Simulation summary

amorphous Ge21Sn15Se64 / r²SCAN+rVV10 (remark: a learned potential made the glass; this method failed its lab check; its conductivities tend to be low) / thermal conductivity (Allen-Feldman, 300 K) 0.154 W/m-K / α(300 K) 0.118 mm²/s
melt-quenched amorphous (HfO2)0.663(La2O3)0.124(TiO2)0.213 / r²SCAN+rVV10 (remark: a learned potential made the glass; this method failed its lab check; its conductivities tend to be low) / thermal conductivity (Allen-Feldman, 300 K) 0.791 W/m-K / α(300 K) 0.327 mm²/s